DFT results

| compound | symmetry | theory | remark | computed energy gap [eV] |
|---|---|---|---|---|
| ErTiO3Cl | C2/m | HSE | 4f levels left out | 4.88 |